Computed values

We ran DFT (r2SCAN) on a Ga atom (neighbours O at 1.84, 1.85, 1.86 and 1.95 Å; nearest metal Ga at 2.94 Å; 2.07 Å from the defect) at an O vacancy (charge +1; the missing O was bonded to 4 Ga; nearest metals Ga at 1.7 Å, Ga at 2.1 Å, Ga at 2.2 Å, Ga at 2.3 Å and Ga at 3.3 Å) in Ga₂O₃ (amorphous) (remark: not checked against measurements; a learned potential made the glass; this method's Ga and In couplings were 30 to 70% too small in two measured radicals; the isotropic part lacks core polarization; this form is never the stable one in HSE06) and found that its A_iso(⁶⁹Ga) is 126 MHz, its ⁶⁹Ga hyperfine tensor principal component with the smallest absolute value is 113 MHz, its gallium-69 principal hyperfine parameter A of intermediate magnitude is 115 MHz and its principal value of A(⁶⁹Ga) with the largest magnitude is 149 MHz.